Calculated properties

[r2SCAN+rVV10] NaYZnSe3 in Cmcm: conduction-band effective mass = 0.57 m0
[r2SCAN+U] α-Fe2O3 in R-3c: conduction-band effective mass = 7.75 m0
[DFT (r2SCAN)] TlInBr2 in Pmmn: conduction-band effective mass = 0.28 m0
[DFT (r2SCAN)] BiIrBr6 in R3: conduction-band effective mass = 2.10 m0
[DFT (r2SCAN)] KLiO in P6_3/mmc: conduction-band effective mass = 0.46 m0
[r2SCAN, without spin-orbit coupling] K3Cu3P2 in R-3m: conduction-band effective mass = 0.45 m0
[DFT (PBE)] In6Te2Se7 in P31m: conduction-band effective mass = 0.12 m0
[r2SCAN+rVV10] MgS2 in Pnnm: conduction-band effective mass = 0.67 m0
[DFT (r2SCAN)] LuBr3 in R-3: conduction-band effective mass = 1.55 m0
[DFT (r2SCAN)] GaSeBr in P6_3mc: conduction-band effective mass = 0.19 m0
[r2SCAN+rVV10] LaHI2 in R3m: conduction-band effective mass = 1.99 m0
[DFT (r2SCAN)] LiMnN in P4/nmm: conduction-band effective mass = 0.76 m0
[DFT (r2SCAN)] silver copper sulfide in Cmcm: conduction-band effective mass = 0.67 m0
[r2SCAN+rVV10] AgCrTe2 in R3m: conduction-band effective mass = 1.20 m0
[DFT (r2SCAN)] InGeTe3 in R-3: conduction-band effective mass = 0.13 m0
[r2SCAN+rVV10] GeAsP in Pmc2_1: conduction-band effective mass = 0.50 m0